1. BiSb [P2/c], +0.5% biaxial strain in the (001) plane: PBEsol atomic volume 32.7 Å3/atom
2. LaAl<sub>4</sub> [I4/mmm, No. 139]: r2SCAN atomic volume 21.1 Å3/atom
3. WS<sub>2</sub>, two-dimensional (2D) nanosheet: optB88-vdW (remark: without LO-TO splitting) highest-frequency Γ mode without LO–TO splitting 421 cm-1
4. Al2PSb [R3m], at 2 GPa: PBEsol volumetric strain -2.833 %